Simulation summary

| crystal | system | theory | nearest-neighbour F_ads–Ir_surf distance [Å] | longest Ir-F bond length in the adsorbate [Å] |
|---|---|---|---|---|
| adsorbed IrF6 on Ir(111) with preadsorbed F at 9.7 atoms/nm² | supercell area of 1.03 nm² | rev-vdW-DF2 | 2.09 | 2.00 |